Computed values

a CuInP2S6-type monolayer of AgScP2S6, relaxed from a polar start, dipole pointing up by HSE06 on r²SCAN+rVV10 geometries (remark: not checked against measurements; it has no polar well) => electrostatic potential difference (top vacuum minus bottom vacuum) 0.001 V
bilayer heterojunction with a PtSe2 top layer and a polar CuBiP2Se6 bottom layer, √3×√3 overlayer rotated by 30° on a 1×1 polar layer strained to match it, the polar layer's out-of-plane polarization pointing into PtSe2, which sits on the side holding the Cu by rev-vdW-DF2 (remark: not checked against measurements) => electrostatic potential difference (top vacuum minus bottom vacuum) 0.100 V